First-principles data

At the r2SCAN with HSE06 band edges level, the N_i defect in CdCN2 [#166] (in equilibrium with the phases into which the crystal would decompose) shows a defect formation energy at mid-gap of 3.87 eV.

At the r2SCAN meta-GGA level, the (0001) surface of Zr10Al6O [P-31m] (ending in half a plane of Zr over Zr3Al3) shows a surface formation energy of 1.73 J m-2.